Simulation summary

[HSE06] tetragonal magnesium tin nitride(1 1 0) surface [I-42d, #122], film thickness 3.4 Å: CBM depth below vacuum = 3.8 eV
[HISS] monoclinic In3ScS6(0 1 0) surface [P2_1/m, #11], film thickness 5.7 Å: CBM depth below vacuum = 4.8 eV
[EV93] alpha-ruthenium tetraphosphide(0 1 0) surface [P2_1/c, #14], film thickness 4.7 Å: CBM depth below vacuum = 4.6 eV
[rVV10] orthorhombic HfNAt [Pmmn, #59], isolated sheet, 2-layer stack: CBM depth below vacuum = 4.0 eV